Calculated properties

## BN [F-43m], S on N's site next to interstitial H, charge +1, spin 1/2, about Cs symmetry
HSE06 results
remark: this charge is never the stable one
total spin population on the B atoms: 0.55 electrons
total spin population on the H atoms: 0.14 electrons
total spin population on the N atoms: 0.27 electrons
total spin population on the S atoms: 0.04 electrons